wurtzite AlN in P6<sub>3</sub>mc, Al monovacancy neighboring Zr incorporated on the Al sublattice, charge 0, spin 1, about Cs symmetry, nucleus: Al with 4 N at 1.87 to 1.89 Å, 1.89 Å from the atom with the most spin, mean of 2 alike by HSE06 hybrid DFT (remark: the isotropic part lacks core polarization) → ²⁷Al Fermi contact coupling A<sub>iso</sub> -12.9 MHz, ²⁷Al anisotropic hyperfine constant b (A∥ = a + 2b) 0.65 MHz